Simulation summary

Cu (Fm-3m), O_i–P_Cu defect pair, supercell with 108 lattice sites / PBEsol on rescaled r2SCAN geometries (remark: not checked against measurements; only an order of magnitude, with no vibrational entropy) / log10 of the equilibrium pairing constant (the pairs' concentration over the product of the lone atoms', all per host atom, in dilute solution at 100 °C): 7.6 / log10 of the equilibrium pairing constant (the pairs' concentration over the product of the lone atoms', all per host atom, in dilute solution at 400 °C): 4.6
Al (Fm-3m), Si-O pair (Si on Al's site and interstitial O), 108-site supercell / RPBE on rescaled r2SCAN geometries (remark: not checked against measurements; takes r2SCAN's k-mesh correction, which is too large for this functional; may not be converged with the k-mesh; only an order of magnitude, with no vibrational entropy) / log10 of the equilibrium pairing constant (the pairs' concentration over the product of the lone atoms', all per host atom, in dilute solution at 100 °C): 1.3 / log10 of the equilibrium pairing constant (the pairs' concentration over the product of the lone atoms', all per host atom, in dilute solution at 400 °C): 1.2